DFT results

Calculations on low-temperature argyrodite Li₆PS₅I with HSE06 yield an optical permittivity ε_opt of 3.72, an index of refraction (n) of 1.93, a Δn of 0.016, a R (below Eg) of 0.101 and an αel of 29.7 Å³ per formula unit.
With r2SCAN, we obtain for SrI2·H2O (space group Pnma) a V/N of 23.8 A^3/atom.
Calculations on ordered ZnTe₀.₅Se₀.₅ (space group I4̄2d) (temp. 300 K) with r2SCAN+rVV10 yield a percentage ratio of third-order to harmonic forces under classical thermal sampling of 21, a percent of heat-carrying phonon scattering due to four-phonon processes of 15 and a coherence contribution to lattice thermal conductivity in percent of 2.
Calculations on conduction-band electrons in MgS₂O₇ (space group P1̄) with r2SCAN+SOC yield a thermopower S with 1e+18 carriers/cm³ at 900 K of -578 μV K⁻¹, a thermopower S with 1e+19 carriers/cm³ at 900 K of -381 μV K⁻¹, a thermopower S with 1e+20 carriers/cm³ at 900 K of -193 μV K⁻¹ and a thermopower S with 1e+21 carriers/cm³ at 900 K of -51 μV K⁻¹.
Calculations on KCu₃Se₂ (space group C2/m) with r2SCAN+SOC (remark: The undoped crystal's own electrons and holes change the coefficient by 10 μV/K or more up to 10¹⁹ per cm³ at 600 K and up to 10²⁰ at 900 K, and the second set's often at heavier doping and lower temperature too. Those values, of which some even have their sign reversed, hang on the gap, and on giving electrons and holes the same relaxation time. r2SCAN usually makes a gap too narrow. HSE06 gives these bands a gap of 1.02 eV) yield a σ/τ (undoped, 300 K) of 0.0017 ×10¹⁸ per Ω m s, a σ/τ (undoped, 600 K) of 0.16 ×10¹⁸ per Ω m s and a σ/τ (undoped, 900 K) of 0.90 ×10¹⁸ per Ω m s.
With r2SCAN+rVV10, we obtain for KAmSe₄ (space group P4/nbm) a centroid of the K-projected phonon DOS of 113 cm^-1, a centroid of the Am-projected phonon DOS of 79 cm^-1 and a centroid of the Se-projected phonon DOS of 131 cm^-1.
Calculations on CaSn₄Se₅ (space group Immm) with HSE06+SOC yield a σ/τ (undoped, 300 K) of 0.015 ×10¹⁸ per Ω m s, a σ/τ (undoped, 600 K) of 0.41 ×10¹⁸ per Ω m s and a σ/τ (undoped, 900 K) of 1.6 ×10¹⁸ per Ω m s.
Calculations on SrMnAsF (space group P4/nmm) (temp. 300 K) with r2SCAN yield a frequency at 50% cumulative lattice thermal conductivity for 100 nm grains of 80 cm^-1 and a frequency at 90% cumulative lattice thermal conductivity for 100 nm grains of 191 cm^-1.